Compound  Symmetry  Theory  Volume per atom [Å³/atom]
tetragonal Ga<sub>5</sub>Mg<sub>4</sub>Sc  P4/mmm  r2SCAN meta-GGA  19